Simulation summary

A (110) slab of CsCl-type LaZn (10.6 Å film) was studied in r2SCAN meta-GGA, where its work function equals 2.9 eV.
Within DFT (PBEsol), a (100) slab of HfW in Cmmm, orthorhombic (11.7 Å film) is found to have a work function of 3.8 eV.
A (001) slab of NaCl-type CeTe (6.2 Å film) was studied in DFT (PBEsol), where its work function equals 3.3 eV.
Within DFT-LDA, a (100) slab of TaNbN2 in Imm2, orthorhombic (7.3 Å film) is found to have a work function of 4.5 eV.
Within DFT (PBE), a (100) slab of D022 VNi3 (7.0 Å film) is found to have a work function of 4.6 eV.
A (11-20) slab of NiPt in R-3m, rhombohedral (8.0 Å film) was studied in DFT (PBEsol), where its work function equals 4.7 eV.
A (100) slab of IrPtSi2 in Pmn2_1, orthorhombic (7.1 Å film) was studied in r2SCAN meta-GGA, where its work function equals 4.9 eV.
Within DFT (PBEsol), a (11-20) slab of RuCoNi in P3m1, trigonal (5.2 Å film) is found to have a work function of 4.6 eV.
Within DFT-LDA, an ultrathin sheet of ZnSiTe3 in R3m, rhombohedral (3 layers) (remark: doubtful) is found to have a work function of 5.1 eV.
The (11-20) surface of NiCuAl3 in P3m1 (8.2 Å film) was studied in DFT (PBE), where its work function equals 4.6 eV.
A (100) slab of TaNb3S8 in Cmmm, orthorhombic (8.5 Å film) was studied in r2SCAN meta-GGA, where its work function equals 5.3 eV.
A (110) slab of B2 MnRh (8.5 Å film) was studied in DFT (PBEsol), where its work function equals 4.7 eV.
A (110) slab of cubic TiC (15.3 Å film) was studied in vdW-DF2, where its work function equals 4.0 eV. When it is measured, the work function is 3.7 eV ((110) face).
Within DFT (PBEsol), a (001) slab of Ni3In2Bi2 in C2/m, monoclinic (15.4 Å film) is found to have a work function of 4.0 eV.
Within DFT (PBEsol), a (10-10) slab of α-Zr (11.0 Å film) is found to have a work function of 3.9 eV. In the lab, Zr (P63/mmc) shows a work function of 4 eV (polycrystal, preferred literature value).
Within DFT-LDA, a (11-20) slab of NiTeSe in P3m1, trigonal (9.3 Å film) is found to have a work function of 5.0 eV.
Within r2SCAN meta-GGA, a (100) slab of CoFe in Cmmm, orthorhombic (5.6 Å film) is found to have a work function of 3.8 eV.
Within vdW-DF2, an ultrathin sheet of AlIn3Sb2Bi2 in Fmm2, orthorhombic (1 layer) (remark: doubtful) is found to have a work function of 4.2 eV.
Within RPBE, a (100) slab of BaFe2S4 in I4/m, tetragonal (7.3 Å film) (remark: doubtful) is found to have a work function of 4.4 eV.
Within DFT (PBEsol), a (100) slab of Pd2Ni3 in C2/m, monoclinic (3.7 Å film) is found to have a work function of 5.0 eV.
A thin (001)-oriented layer of HfNi4As2 (about 8 Å thick (on the ordered crystal's own axes), with Pt for the outermost Ni) was studied in DFT (PBE), where its work function equals 4.9 eV.
Within r2SCAN meta-GGA, a (001) slab of WPt in Pmma, orthorhombic (5.0 Å film) is found to have a work function of 5.1 eV.
A (100) slab of CaN2 in I4/mmm, tetragonal (5.4 Å film) was studied in PBE+D3, where its work function equals 2.6 eV.
Within DFT (PBEsol), a (110) slab of VNbO4 in I4_1md, tetragonal (7.0 Å film) (remark: doubtful) is found to have a work function of 5.3 eV.